DFT results

Ba$_2$Y$_2$O$_5$ (Pnma) was studied in DFT-r2SCAN, where its modulus of rigidity equals 43 GPa and its Young's modulus equals 110 GPa.
Sc$_4$Ta$_3$C$_7$ (R-3m) was studied in DFT-r2SCAN, where its modulus of rigidity equals 165 GPa and its Young's modulus equals 399 GPa.
Within DFT-r2SCAN, PtHf$_7$V$_8$W$_4$O$_{48}$ (P1) is found to have a modulus of rigidity of 31 GPa and a Young's modulus of 74 GPa.
Within DFT-r2SCAN, PaFeRu$_2$ (I4/mmm) is found to have a modulus of rigidity of 34 GPa and a Young's modulus of 95 GPa.
Dy$_2$Ge$_3$O$_9$ (P-1) was studied in DFT-r2SCAN, where its modulus of rigidity equals 65 GPa and its Young's modulus equals 170 GPa.
HfZrGe (P4/mbm) was studied in DFT-r2SCAN, where its modulus of rigidity equals 95 GPa and its Young's modulus equals 231 GPa.
Ir$_6$Pt$_2$B$_8$IBr$_2$ (P-1) was studied in DFT-r2SCAN, where its modulus of rigidity equals 23 GPa and its Young's modulus equals 58 GPa.
NpPt$_3$ (P6$_3$/mmc) was studied in DFT-PBEsol, where its modulus of rigidity equals 39 GPa and its Young's modulus equals 109 GPa.
Mo$_{36}$N$_{19}$ (Cm) was studied in DFT-r2SCAN, where its modulus of rigidity equals 150 GPa and its Young's modulus equals 390 GPa.
Pd$_{11}$Ag$_{24}$As (Cm) was studied in DFT-r2SCAN, where its modulus of rigidity equals 34 GPa and its Young's modulus equals 93 GPa.
Within DFT-r2SCAN, BaZn$_3$Al$_2$ (Cmcm) is found to have a modulus of rigidity of 40 GPa and a Young's modulus of 97 GPa.
Within DFT-r2SCAN, La$_2$NS (R-3m) is found to have a modulus of rigidity of 51 GPa and a Young's modulus of 132 GPa.